Simulation summary

Within PBEsol, a neutral vanadium antisite on the zirconium site in Zr2V3Pt (P63/mmc) (36-atom supercell) is found to have a density of electronic states g(E) within roughly 0.4 eV on either side of the Fermi level of 1.023 states/eV per atom. Substitutional gallium on the boron site in Fe4CoB2Si (Fmmm) (site fraction 1/8) was studied in PBEsol (remark: doubtful: it relaxed to a cell whose proportions differ from the given one's by over 8%), where its density of electronic states g(E) within roughly 0.4 eV on either side of the Fermi level equals 0.996 states/eV per atom, its near-E_F spin polarization equals -40.95 %, its net spin magnetic moment per cell equals 25.8 μ_B and its largest on-site spin moment equals 1.576 μ_B. Cu2Al3 (Fmmm) was studied in HSE06, where its density of electronic states g(E) within roughly 0.4 eV on either side of the Fermi level equals 0.286 states/eV per atom. Substitutional lead on the manganese site in AgCu2MnSe4 (I-42m) (site fraction 1/4) was studied in r2SCAN, where its density of electronic states g(E) within roughly 0.4 eV on either side of the Fermi level equals 0.638 states/eV per atom, its near-E_F spin polarization equals 18.15 %, its net spin magnetic moment per cell equals 7.162 μ_B and its largest on-site spin moment equals 3.921 μ_B. Within r²SCAN+rVV10+SOC, Mg2Pd3Pb (C2/m) is found to have a density of electronic states g(E) within roughly 0.4 eV on either side of the Fermi level of 0.359 states/eV per atom. Within SG4, a neutral Si vacancy in Y8Si3Te3Se (R-3m) (30-atom cell) is found to have a density of electronic states g(E) within roughly 0.4 eV on either side of the Fermi level of 0.499 states/eV per atom. A neutral Ru-on-Y antisite (14-fold site) in Y4RuPt3 (P4/mmm) (32-atom cell) was studied in r²SCAN+SOC, where its density of electronic states g(E) within roughly 0.4 eV on either side of the Fermi level equals 0.615 states/eV per atom. Within HSE06, substitutional lead on the gallium site (next to 3 N) in Ga4N3As (Cm) (site fraction 1/16) is found to have a density of electronic states g(E) within roughly 0.4 eV on either side of the Fermi level of 0.066 states/eV per atom. Within r2SCAN, a neutral titanium monovacancy in TiSi (Cmmm) (32-atom supercell) is found to have a density of electronic states g(E) within roughly 0.4 eV on either side of the Fermi level of 0.578 states/eV per atom. Within r2SCAN, Pb substituting for Sn (8-fold site) in YMn6Ga2Sn4 (P6/mmm) (1 in 12) is found to have a density of electronic states g(E) within roughly 0.4 eV on either side of the Fermi level of 0.612 states/eV per atom, a near-E_F spin polarization of -33.36 %, a net spin magnetic moment per cell of 44.81 μ_B and a largest on-site spin moment of 2.855 μ_B. Within HSEsol, Sc2TaB2 (C2/c) is found to have a density of electronic states g(E) within roughly 0.4 eV on either side of the Fermi level of 0.506 states/eV per atom. Sr2AgGeSi2 (Fmmm) was studied in HISS, where its density of electronic states g(E) within roughly 0.4 eV on either side of the Fermi level equals 0.128 states/eV per atom. Within LDA, Fe6Al2B (P-62m) is found to have a density of electronic states g(E) within roughly 0.4 eV on either side of the Fermi level of 0.758 states/eV per atom, a near-E_F spin polarization of -28.76 % and a largest on-site spin moment of 2.147 μ_B. Within PBEsol, a neutral Pd-on-Ni antisite (site 5 of 5) in CoPdNi5 (I4mm) (35-atom cell) is found to have a density of electronic states g(E) within roughly 0.4 eV on either side of the Fermi level of 1.392 states/eV per atom, a near-E_F spin polarization of -61.75 %, a net spin magnetic moment per cell of 25.25 μ_B and a largest on-site spin moment of 1.727 μ_B. Substitutional cadmium on the magnesium site (3-fold site) in Ca3Mg7Zn4 (C2/m) (site fraction 1/21) was studied in HSE06, where its density of electronic states g(E) within roughly 0.4 eV on either side of the Fermi level equals 0.461 states/eV per atom. The neutral carbon self-interstitial in Hf4MoC5 (R-3m) (30-atom supercell) was studied in HSE06, where its density of electronic states g(E) within roughly 0.4 eV on either side of the Fermi level equals 0.156 states/eV per atom. Within HSE06, neutral hydrogen at an interstitial site in CaAu2 (Imma) (24-atom supercell) is found to have a density of electronic states g(E) within roughly 0.4 eV on either side of the Fermi level of 0.275 states/eV per atom. A neutral yttrium antisite on the cobalt site in YCo4Ni8 (C2/m) (26-atom supercell) was studied in HSE06, where its density of electronic states g(E) within roughly 0.4 eV on either side of the Fermi level equals 0.257 states/eV per atom, its near-E_F spin polarization equals -8.50 %, its net spin magnetic moment per cell equals 24.03 μ_B and its largest on-site spin moment equals 2.154 μ_B. Substitutional phosphorus on the oxygen site in anti-CdI2-type Ti2O (P-3m1) (site fraction 1/9) was studied in vdW-DF3-opt1, where its density of electronic states g(E) within roughly 0.4 eV on either side of the Fermi level equals 0.517 states/eV per atom. Neutral carbon at an interstitial site in ordered NbW0.5Mo0.5 (P4/mmm) (32-atom supercell) was studied in r²SCAN+SOC, where its density of electronic states g(E) within roughly 0.4 eV on either side of the Fermi level equals 0.593 states/eV per atom. Within HSE06, Pd3Al (I4/mcm) is found to have a density of electronic states g(E) within roughly 0.4 eV on either side of the Fermi level of 0.332 states/eV per atom. Substitutional sodium on the rubidium site in RbCuF3 (Cmmm) (site fraction 1/6) was studied in r²SCAN+SOC, where its density of electronic states g(E) within roughly 0.4 eV on either side of the Fermi level equals 0.306 states/eV per atom. Within r2SCAN, a neutral N interstitial in HfTi7N8 (Cmmm) (32-atom cell) is found to have a density of electronic states g(E) within roughly 0.4 eV on either side of the Fermi level of 0.375 states/eV per atom. Substitutional strontium on the barium site in Ba3MnN3 (P63/m) (site fraction 1/12) was studied in r2SCAN (remark: doubtful: the cells may be in different spin or electronic states, so their differences needn't come from the stated change), where its density of electronic states g(E) within roughly 0.4 eV on either side of the Fermi level equals 0.346 states/eV per atom, its near-E_F spin polarization equals 68.73 %, its net spin magnetic moment per cell equals 4.005 μ_B and its largest on-site spin moment equals 1.164 μ_B. Within HSE06, Ca3Cu2Mn2Sb4 (P-3m1) is found to have a density of electronic states g(E) within roughly 0.4 eV on either side of the Fermi level of 0.067 states/eV per atom and a largest on-site spin moment of 4.373 μ_B. Substitutional lithium on the silver site (site 1 of 2) in Ag4Al5 (P-1) (site fraction 1/16) was studied in r2SCAN, where its density of electronic states g(E) within roughly 0.4 eV on either side of the Fermi level equals 0.316 states/eV per atom. A neutral yttrium antisite on the tin site in YPd5Sn (P4/mmm) (28-atom supercell) was studied in PBEsol, where its density of electronic states g(E) within roughly 0.4 eV on either side of the Fermi level equals 0.274 states/eV per atom. Within optPBE-vdW, a neutral tin monovacancy in CdSn2Te3 (I4/mmm) (30-atom supercell) is found to have a density of electronic states g(E) within roughly 0.4 eV on either side of the Fermi level of 0.308 states/eV per atom. Within r2SCAN, Sc2Cu3Ga (R-3m) is found to have a density of electronic states g(E) within roughly 0.4 eV on either side of the Fermi level of 0.672 states/eV per atom. Sc2InSe (P63/mmc) was studied in r2SCAN, where its density of electronic states g(E) within roughly 0.4 eV on either side of the Fermi level equals 0.563 states/eV per atom. A neutral gallium monovacancy (8-fold site) in SrCo2Ga5 (Immm) (32-atom supercell) was studied in r2SCAN, where its density of electronic states g(E) within roughly 0.4 eV on either side of the Fermi level equals 0.605 states/eV per atom. Within r²SCAN+rVV10, Bi substituting for Si in Mn3Si (Fm-3m) (25% Bi) (remark: doubtful: the cells may be in different spin or electronic states, so their differences needn't come from the stated change) is found to have a density of electronic states g(E) within roughly 0.4 eV on either side of the Fermi level of 0.657 states/eV per atom, a near-E_F spin polarization of -22.90 %, a net spin magnetic moment per cell of 35.2 μ_B and a largest on-site spin moment of 3.327 μ_B.